| formula | symmetry | theory | result |
|---|---|---|---|
| Sr2Mg4InSn3 | P-4m2, tetragonal | r²SCAN | Fermi-level density of states g(EF) in the presence of SOC 0.21 per eV per atom |
| K2ThBr4Cl2 | C2/m, monoclinic | r²SCAN+rVV10 | main component Vzz of the EFG tensor at Cl 1.04 ×10²¹ V/m²; asymmetry parameter of the electric field gradient at Cl 0.91; magnitude of the Cl quadrupole coupling constant 2.06 MHz; position of the highest-frequency peak in the chlorine NQR spectrum 1.16 MHz |